| Compound | System | Method | Remark | Transition level above valence band of Si0.5Ge0.5 (+1/-1) [eV] |
|---|---|---|---|---|
| interstitial H near the interface of SiO2 on Si0.5Ge0.5(001) strained to Si | 8.6 Å into the Si0.5Ge0.5 from interface 1, bonded to 1 Ge + 1 Si at charge +1, bonded to 1 Si at charge -1 | DFT-r2SCAN | one site in one model; includes a wider rearrangement of the stack; the same calculation in HSE06 missed its lab check | 0.06 |